Within HSE06 hybrid DFT, a neutral vacant germanium site (VGe) (site 1 of 5) in ordered Sn₀.₃₇₅Ge₀.₆₂₅Se₀.₆₂₅Te₀.₃₇₅ in Pm (32 atoms per supercell, pure elements as reference) (remark: doubtful: it includes the strain energy of another functional's geometry) is found to have an E_f of 1.68 eV.
the ordered TaNiGe₀.₅Si₀.₅ (010) surface in Pmc2₁ (21.2 Å slab) was studied in HSE06 hybrid DFT, where its density of states within about 0.2 eV of the Fermi energy equals 0.440 states/eV per atom.
Ca₄MgTeS₄ in Immm was studied in r2SCAN meta-GGA, where its bulk elastic modulus equals 57 GPa.
Ti₂Rh in I4/mmm was studied in DFT (PBEsol), where its formation energy from the elements equals -0.64 eV per atom.
ordered Hf₂.₅Zr₀.₅Co₂ in P4/mmm was studied in DFT (PBEsol) (remark: without LO-TO splitting), where its highest-frequency Γ mode without LO–TO splitting equals 187 cm-1.
Within DFT (PBEsol), the Fe₅Co₄Ge (100) surface in C2/m (17.2 Å slab) is found to have a surface energy of 3.08 J/m^2.
Within r2SCAN+rVV10, the Pb₄SnS₅ (010) surface in C2/m (6.2 Å slab) (remark: doubtful) is found to have a work function Φ of 3.84 eV.
A neutral selenium self-interstitial (Seᵢ) in Ba₂ZnSe₃ in Pnma (48 atoms per supercell, pure elements as reference) was studied in r2SCAN meta-GGA, where its E_f equals 1.46 eV.
A sheet of TiSbSe4 in C2/m (1 layer) was studied in DFT-LDA, where its formation energy from the elements equals -0.57 eV per atom.
Within AM05, the (10-10) surface of BaZn in P63/mmc (12.0 Å film) is found to have a work function Φ of 1.05 eV.
Within HSE06 hybrid DFT, the TiCu₄ (100) surface in Pnma (4.5 Å slab) (remark: doubtful: it includes the strain energy of another functional's geometry) is found to have a surface energy of 1.55 J/m^2.
Se substituting for S (next to 3 Hf and 3 Zr) in HfZr3C2S2 in P3m1 (1 in 8) was studied in DFT (PBEsol), where its energy of substitution equals 0.83 eV.
Within HSE06 hybrid DFT, a cobalt atom occupying an aluminum lattice site (CoAl) (site 2 of 2) in D022 NbAl₃ (sublattice concentration 1/27) is found to have a density of states within about 0.4 eV of the Fermi energy of 0.208 states/eV per atom, a spin polarization near the Fermi level of -4.24 % and a maximum site-projected spin moment of 2.004 Bohr magnetons.
Within MACE-MPA-0 (machine-learned potential), BaLaNi₂As₂ in P-3m1 is found to have a bulk elastic modulus of 69 GPa.
As measured, SnBr2 (Pnma) has a formation enthalpy of -63.6 kcal/mol (single crystal, 298 K). SnBr₂ in P6₃/m was studied in r2SCAN meta-GGA, where its formation energy from the elements equals -0.95 eV per atom.
the CuGeAsSe (11-20) surface in R3m (3.9 Å slab) was studied in BEEF-vdW (remark: doubtful: it includes the strain energy of another functional's geometry), where its surface energy equals 0.38 J/m^2.